compound	theory	remark	proposed-path barrier height with the reactants adsorbed far apart as the zero of energy [eV]
ScI₂* + H* → ScI* + HI* on ScSi(010) (axes c < a < b) with mixed Sc/Si termination	r2SCAN+rVV10//rev-vdW-DF2	the same calculation in rev-vdW-DF2 missed its lab check; close to its periodic image, so may depend on the cell's size; a lower minimum lies just before the saddle; no saddle, and the path may rise further; the top lies below the separated reactants or products	2.68